First-principles data

[r2SCANh] Rb16Li8Al8H47F [P1]: magnetic moment per atom = 0.00 μB per atom
[r²SCAN] BiMg2O4 [Pmna]: shear modulus of elasticity = 60 GPa, Young's modulus = 156 GPa
[r²SCAN] Cu2ZnSiTe3S [P1]: K0 = 62 GPa
[r2SCAN+rVV10] Na2PbO2 [P-1]: volume = 16.4 Å³ per atom
[HSE06, as a correction to r2SCAN] Mg3WN4(010) [Pmn2_1]: HSE06 electron affinity = 0.77 eV, HSE06 ionization potential of the most stable surface = 5.62 eV
[r²SCAN] ZnTa2O6 [Pbcn]: volumetric mass density = 8.53 g/cm3, energy above the convex hull of competing phases = -17 meV/atom, E_coh per atom = 6.62 eV atom⁻¹
[r²SCAN] NiRh3 [P63/mmc], (0001) surface: work function φ = 5.02 eV
[r²SCAN] Na6Si2Se7 [C2/c]: magnetic moment per atom = 0.00 μB per atom
[r²SCAN] Ta2Co3Si(20-23) [P6_3/mmc]: γ_surf = 2.91 J/m2
[r²SCAN] KNb4O6(001) [P4/mmm]: work function φ = 2.05 eV
[r2SCAN, against HSE06's band edges] Al17O21N3 [P1], substitutional Ca on the Al site (Ca_Al): EA − EV = 2.24 eV, energy separation between the deepest defect level and the nearest band edge = 2.24 eV, photon energy ħω_max at the maximum of the defect emission band = 2.51 eV, classical carrier capture barrier ΔEb = 1.40 eV
[r²SCAN] Mg2Au [Pnma]: heat of formation = -0.52 eV atom⁻¹
[r²SCAN] PbPtS(210) [P2_13]: ionisation energy = 4.62 eV
[r²SCAN] Mo4FeB3 [I4/mcm]: magnetic moment per atom = 0.00 μB per atom
[r2SCAN+rVV10] Na2Th3Te6(001) [C2/m]: work function φ = 2.35 eV
[HSE06, as a correction to r2SCAN] SrGe4O9 [P321], (10-10) surface, atoms: as cut: HSE06-calculated ionization energy (IE) = 7.77 eV, HSE06 electron affinity = 2.55 eV